DFT results

freestanding (10-10)-oriented film of wurtzite ZnO (P63mc, 6 cation layers thick), double-sided adsorption, 2 H2O per side per (2×1) cell of 34 Å²; PBEsol on r2SCAN+rVV10 geometries (remark: not checked against measurements); energy relative to bulk wurtzite (P63mc) and isolated H2O at 0 K -53.8 meV per cation
freestanding (10-10)-oriented film of wurtzite GaN (P63mc, 6 cation layers thick), double-sided adsorption, 2 H2O per side per (2×1) cell of 33 Å²; LDA on r2SCAN+rVV10 geometries (remark: not checked against measurements); energy relative to bulk wurtzite (P63mc) and isolated H2O at 0 K -113.4 meV per cation
freestanding (10-10)-oriented film of wurtzite AlN (P63mc, 6 cation layers thick), double-sided adsorption, 3 H2O per side per (2×1) cell of 31 Å²; PBEsol on r2SCAN+rVV10 geometries (remark: not checked against measurements); energy relative to bulk wurtzite (P63mc) and isolated H2O at 0 K -251.1 meV per cation